Mg3Nb6O11 [P-3m1] | r2SCAN | electronic dielectric permittivity εel (r2SCAN meta-GGA) 6.83
RbHgF3 [Pnma] | r2SCAN | electronic dielectric permittivity εel (r2SCAN meta-GGA) 2.78